Compound	Symmetry	Case	Method	Remark	Seebeck coefficient at 300 K (doping 1e+18 per cm³) [μV/K]	Seebeck coefficient at 300 K (doping 1e+19 per cm³) [μV/K]	Seebeck coefficient at 300 K (doping 1e+20 per cm³) [μV/K]	Seebeck coefficient at 300 K (doping 1e+21 per cm³) [μV/K]
monoclinic C4H14Li2O12P4	C2/c, no. 15	electron carriers	r2SCAN+SOC	-	-452	-259	-96	-20
K2NiF4-type MgK2F4	-	holes	HSE06+SOC	The holes are so heavy that they may hop rather than move in bands, which the calculation assumes	763	565	368	186
stillwellite-type PbBPO5	-	holes	HSE06+SOC	-	725	526	328	134
olivine-type Mg2GeS4	-	holes	r2SCAN+SOC	-	574	379	208	90